Task: estimate the r2SCAN+rVV10 result for a short-circuited TiN(111)/Al0.67Sc0.33N(0001)/TiN(111) capacitor with a wurtzite film and Ti-terminated electrodes (8 cation planes thick, ordered alloy with zigzag chains of the rarer cation, rock-salt TiN strained to fit the film, single domain, with Al in place of the metal of the electrode's first plane at its top interface, polarized toward the top interface, at the interface that the polarization points away from) (remark: not checked against measurements; the electrode is strained by up to 5.6%).
Answer: distance from the film's outermost cations to the electrode's first plane 2.46 Å, buckling of the electrode's first plane 0.06 Å, Bader charge of the nearer half of the electrode 5.80 e/nm², mean Bader charge of the film's outermost N -2.18 e and greatest height of the film's N beyond its outermost cations 0.87 Å

Q: What does DFT-r2SCAN give for interstitial hydrogen close to the interface of o-HfO2(100) with amorphous SiO2 (site in a-SiO2 at 0.9 Å from interface no. 1, bound to 1 O in the +1 state and to 1 Si in the -1 state) (remark: one site in one model; the same calculation in HSE06 missed its lab check)?
A: The transition level above valence band of orthorhombic HfO2 (+1/-1) is 3.13 eV.

Q: What does r2SCAN ΔSCF give for a hydroxyl's O at interstitial H (charge -1; with two electrons trapped on metals) in amorphous InGaZnO4 cooled from the melt at 3 K/ps (remark: a learned potential made the glass; without the cell's charged background, about 0.2 eV higher per unit of positive charge; some sites may ionize in a larger cell; some sites aren't minima in HSE06; most sites include a lasting rearrangement of the glass; most sites are probably less stable than at charge +1)?
A: The core-level O 1s binding-energy shift (relative to its element's mean in the defect-free film, mean over 33 sites) is 1.07 eV, the core-level O 1s binding-energy shift (relative to its element's mean in the defect-free film, lowest of 33 sites) is 0.02 eV, the core-level O 1s binding-energy shift (relative to its element's mean in the defect-free film, highest of 33 sites) is 2.14 eV, the core-level O 1s binding-energy shift (relative to its element's mean in the defect-free film, mean over the 4 sites where it's bonded to 1 Ga and 1 Zn) is 1.23 eV and the core-level O 1s binding-energy shift (relative to its element's mean in the defect-free film, mean over the 4 sites where it's bonded to 2 In and 1 Zn) is 1.38 eV.

Task: estimate the LAK ΔSCF on r2SCAN geometries result for an In atom (with a share of the trapped electrons; neighbours O at 2.15, 2.16, 2.21, 2.29 and 2.50 Å; nearest metal In at 3.01 Å; 2.0 Å from the defect) at an O vacancy (charge 0; the missing O was bonded to 3 In and 1 Ga; nearest metals In at 2.0 Å, In at 2.1 Å, In at 2.1 Å, Ga at 2.3 Å and Ga at 4.0 Å) in amorphous In-Ga oxide (In:Ga = 2:1) (remark: not checked against measurements; a learned potential made the glass; it may ionize in a larger cell).
Answer: core-level In 3d binding-energy shift (relative to its element's mean in the defect-free film) -0.76 eV